Computed values

Task: estimate the r2SCAN + T-matrix and Boltzmann transport result for a sodium-for-boron substitution (Na_B) in BN (boron nitride) (F-43m, No. 216) (charge -2, no free-carrier scattering) (remark: this method missed its lab check on dopants that give free carriers; the defect's scattering is probably a little low).
Answer: kL (300 K, defect conc. 1e17 cm⁻³) 811 W/(m K), κL at room temperature with 1 × 10¹⁸ defects/cm³ 785 W/(m K), phonon contribution to the thermal conductivity at room temperature with 1 × 10¹⁹ defects per cm³ 647 W/(m K), lattice thermal conductivity κL (300 K, 1e20 defects/cm³) 341 W/(m K) and phononic thermal conductivity at room temperature with 1 × 10²¹ defects per cubic centimetre 121 W/(m K)

Task: estimate the HSE06 (partly with r2SCAN force constants) + T-matrix and Boltzmann transport result for a vacancy on O's site in wurtzite BeO (P63mc) (neutral, averaged over directions) (remark: the same calculation in r2SCAN missed its lab check; a lower structure may have been missed; this charge state may not be the stable one).
Answer: kL (300 K, defect conc. 1e17 cm⁻³) 382 W/(m K), κL at room temperature with 1 × 10¹⁸ defects/cm³ 380 W/(m K), phonon contribution to the thermal conductivity at room temperature with 1 × 10¹⁹ defects per cm³ 358 W/(m K), lattice thermal conductivity κL (300 K, 1e20 defects/cm³) 246 W/(m K) and phononic thermal conductivity at room temperature with 1 × 10²¹ defects per cubic centimetre 105 W/(m K)

Q: What does r2SCAN + T-matrix and Boltzmann transport give for a niobium-for-indium substitution (Nb_In) in ZnInGaO4 (indium gallium zinc oxide) (R3m, No. 160) (ordered model, charge +2, no free-carrier scattering, averaged over directions) (remark: this method missed its lab check on dopants that give free carriers; the defect's scattering is probably a little low; the change in the bonds probably reaches beyond the atoms calculated; the real, disordered material conducts heat much less well)?
A: The kL (300 K, defect conc. 1e17 cm⁻³) is 24.8 W/(m K), the κL at room temperature with 1 × 10¹⁸ defects/cm³ is 24.7 W/(m K), the phonon contribution to the thermal conductivity at room temperature with 1 × 10¹⁹ defects per cm³ is 24.0 W/(m K), the lattice thermal conductivity κL (300 K, 1e20 defects/cm³) is 20.4 W/(m K) and the phononic thermal conductivity at room temperature with 1 × 10²¹ defects per cubic centimetre is 12.7 W/(m K).

Task: estimate the r2SCAN + T-matrix and Boltzmann transport result for an antimony-for-phosphorus substitution (Sb_P) in zinc-blende boron phosphide (neutral, 1e20 defects/cm³) (remark: this method missed its lab check).
Answer: lattice thermal conductivity at room temperature with a boundary scattering length of 20 nm 27.3 W/(m K), lattice thermal conductivity at room temperature with a boundary scattering length of 100 nm 59.6 W/(m K) and lattice thermal conductivity at room temperature with a boundary scattering length of 1000 nm 93.5 W/(m K)

Task: estimate the r2SCAN + T-matrix and Boltzmann transport result for an arsenic-for-tin substitution (As_Sn) in rutile stannic oxide (charge +1, no free-carrier scattering, averaged over directions) (remark: this method missed its lab check on dopants that give free carriers; the defect's scattering is probably a little low).
Answer: kL (300 K, defect conc. 1e17 cm⁻³) 47.1 W/(m K), κL at room temperature with 1 × 10¹⁸ defects/cm³ 47.0 W/(m K), phonon contribution to the thermal conductivity at room temperature with 1 × 10¹⁹ defects per cm³ 46.3 W/(m K), lattice thermal conductivity κL (300 K, 1e20 defects/cm³) 40.3 W/(m K) and phononic thermal conductivity at room temperature with 1 × 10²¹ defects per cubic centimetre 23.9 W/(m K)

Task: estimate the r2SCAN + T-matrix and Boltzmann transport result for a carbon-for-aluminum substitution (C_Al) in AlAs (aluminum arsenide) (charge +1, no free-carrier scattering, 1e20 defects/cm³) (remark: this method missed its lab check on dopants that give free carriers).
Answer: lattice thermal conductivity at room temperature with defect scattering from the mass difference only 91.2 W/(m K)

Q: What does PBEsol (partly with r2SCAN force constants) + T-matrix and Boltzmann transport give for a tin-for-carbon substitution (Sn_C) in 4H-silicon carbide (P63mc, No. 186) (4H polytype, hexagonal (h) C site, charge +1, 1 unpaired electron, no free-carrier scattering, 1e20 defects/cm³, averaged over directions) (remark: the same calculation in r2SCAN missed its lab check on dopants that give free carriers; leaves out scattering by the defect's spin or reorientation; rough, as its electronic state depends on the k-points; sensitive to a small gap between the defect's levels)?
A: The lattice thermal conductivity at room temperature with defect scattering from the mass difference only is 149 W/(m K).

Q: What does r2SCAN + T-matrix and Boltzmann transport give for a substitutional carbon atom (C_Ge) in Ge (germanium) (neutral, 1e20 defects/cm³) (remark: this method missed its lab check)?
A: The lattice thermal conductivity at room temperature with defect scattering from the mass difference only is 51.9 W/(m K) and the lattice thermal conductivity at room temperature with defect scattering from force-constant changes only is 50.0 W/(m K).

Task: estimate the HSE06 (partly with r2SCAN force constants) + T-matrix and Boltzmann transport result for a substitutional erbium atom (Er_Si) in Si (silicon) (charge -1, Er relaxed off the site, no free-carrier scattering, 1e20 defects/cm³) (remark: the same calculation in r2SCAN missed its lab check on dopants that give free carriers; from a small supercell, whose images affect the defect strongly; rough, as an atom is too loosely held to be harmonic).
Answer: lattice thermal conductivity at room temperature with a boundary scattering length of 20 nm 11.5 W/(m K), lattice thermal conductivity at room temperature with a boundary scattering length of 100 nm 19.1 W/(m K) and lattice thermal conductivity at room temperature with a boundary scattering length of 1000 nm 24.7 W/(m K)

Q: What does PBEsol (partly with r2SCAN force constants) + T-matrix and Boltzmann transport give for Fe on Al's site in alpha-Al2O3 (R-3c) (neutral, 5 unpaired electrons, 1e20 defects/cm³) (remark: the same calculation in r2SCAN missed its lab check; leaves out scattering by the defect's spin or reorientation)?
A: The lattice thermal conductivity perpendicular to the c axis at room temperature is 31.6 W/(m K) and the c-axis lattice thermal conductivity κL at room temperature is 31.7 W/(m K).

Task: estimate the PBEsol (partly with r2SCAN force constants) + T-matrix and Boltzmann transport result for a magnesium-for-aluminum substitution (Mg_Al) in AlN (aluminum nitride) (charge -1, no free-carrier scattering, 1e20 defects/cm³, averaged over directions) (remark: the same calculation in r2SCAN missed its lab check on dopants that give free carriers).
Answer: lattice thermal conductivity at room temperature with defect scattering from the mass difference only 310 W/(m K)

Task: estimate the PBEsol (partly with r2SCAN force constants) + T-matrix and Boltzmann transport result for Mg on In's site in bixbyite In2O3 (Ia-3) (C2-symmetric In site, charge +1, no free-carrier scattering, 1e20 defects/cm³) (remark: the same calculation in r2SCAN missed its lab check on dopants that give free carriers; the defect's scattering is probably a little low).
Answer: lattice thermal conductivity at room temperature with a boundary scattering length of 20 nm 3.20 W/(m K), lattice thermal conductivity at room temperature with a boundary scattering length of 100 nm 5.18 W/(m K) and lattice thermal conductivity at room temperature with a boundary scattering length of 1000 nm 8.65 W/(m K)